Ba2Rh4InSn in P-3m1
functional: r2SCAN
K0: 70 GPa